Calculated properties

With LAK on r2SCAN geometries, we obtain for an O atom (bonded to 1 In and 3 Zn; 2.65 Å from the defect) at interstitial H (charge +1; as a hydroxyl; nearest metals Zn at 2.4 Å, Zn at 2.5 Å, Ga at 2.6 Å, In at 2.8 Å and Zn at 2.8 Å) in a-InGaZnO4 (cooling rate 270 K/ps) (remark: such values missed their lab check; a learned potential made the glass; includes a lasting rearrangement of the glass) a ¹⁷O quadrupolar coupling constant C_Q of -3.42 MHz.